First-principles data

| compound | symmetry | system | theory | result | experimental value |
|---|---|---|---|---|---|
| SnSi4C5 | R3m | neutral V_Si center (site 2 of 4), 30 atoms per supercell, pure elements as reference | DFT (PBEsol) | E_f 7.74 eV | - |
| rock-salt RbCl | Fm-3m | - | SevenNet-l3i5 (machine-learned potential) | formation energy -1.99 eV/atom | formation enthalpy -430.5 kJ/mol (298 K) |
| InCuAg2 (11-20) | P3m1 | 4.5 Å thin film | DFT (PBEsol) | calculated electronic band gap 0.00 eV | - |
| GaInP2 | P3m1 | - | DFT-LDA | calculated largest eigenvalue gap in the neighborhood of the Fermi level 0.573 eV; calculated energy separation between the highest filled and lowest empty states 0.573 eV | GaInP2 (phase not stated): band gap 1.83 eV (p-type) |